TaNiPt in Pmmn, no. 59
functional: MS-PBEl
remark: doubtful: it includes the strain energy of another functional's geometry
formation energy per atom: -0.55 eV per atom